Calculated properties

N12-SX predicts that Zn6S2Te3Se [P1] (remark: doubtful: it includes the strain energy of another functional's geometry) has a mixing energy relative to Zn3SSe2 and Zn3STe2 in the Cc structure of 8.420 meV per atom.